{"formula": "wet-etch step in which HF in water breaks the B-O bond of the B2O3 cluster model B(OH)2-OB(OH)2", "case": "3 additional explicit H₂O, etchant at 1 mol L⁻¹, associative reaction path", "xc": "ωB97M-V/SMD//B3LYP-D4", "remark": "this method missed its lab check", "contribution of the gas-phase electronic energy to Δ‡G at T = 25 °C [kJ mol⁻¹]": -8.8, "solvation contribution to the Gibbs free energy of activation (implicit solvent, 25 °C) [kJ mol⁻¹]": 1.7, "contribution of the zero-point energy change to the free energy of activation at 25 °C [kJ mol⁻¹]": 4.3, "finite-temperature enthalpy correction to the Gibbs free energy barrier (without ZPVE) at 25 °C [kJ mol⁻¹]": -1.3, "entropy correction (-TΔS) to the Gibbs activation energy at 25 °C [kJ mol⁻¹]": 53.1}
{"formula": "the aqueous cleavage of the Si-N bond of Si(NH2)(OH)2-NHSiH3 (a cluster model of silicon nitride) by HF with H3O⁺", "case": "3 further explicit waters, etchant at 1 mol/L, its parts already together, associative path", "xc": "ωB97M-V/SMD//B3LYP-D4", "remark": "this method missed its lab check; probably overstates the barrier, as another protonated group would leave first; rough, as its top isn't a saddle; ωB97M-V's Si-N barriers are far below those from measured etch rates", "contribution of the gas-phase electronic energy to Δ‡G at T = 25 °C [kJ mol⁻¹]": 68.4, "solvation contribution to the Gibbs free energy of activation (implicit solvent, 25 °C) [kJ mol⁻¹]": -24.4, "contribution of the zero-point energy change to the free energy of activation at 25 °C [kJ mol⁻¹]": -15.8, "finite-temperature enthalpy correction to the Gibbs free energy barrier (without ZPVE) at 25 °C [kJ mol⁻¹]": 2.0, "entropy correction (-TΔS) to the Gibbs activation energy at 25 °C [kJ mol⁻¹]": -6.6}